Calculated properties

Task: estimate the a learned potential, on a structure that the potential relaxed and DFT didn't result for cubic Cr3NdO4 (Pm-3n).
Answer: MLIP-relaxed volume (no DFT relaxation) 11.68 Å³ per atom, MLIP formation energy (MLIP-relaxed structure, no DFT relaxation) -2.274 eV atom⁻¹ and machine-learned force field energy above the hull of competing phases (MLFF-optimised geometry, not optimised by DFT) 172 meV/atom